DFT results

In4SnO7 (Pmn21) was studied in HSE, where its calculated band gap equals 2.24 eV.

Within HSE, trigonal AlNaP (#164) is found to have a calculated band gap of 0.00 eV.

15R-ZnS was studied in HSE06+D3, where its calculated band gap equals 3.51 eV. Experiment gives ZnS (β (cubic)) a band gap of 3.6 eV (direct).

Within revTPSS, Au is found to have a calculated band gap of 0.00 eV. As measured, it has a band gap of 0 eV (a metal, no gap).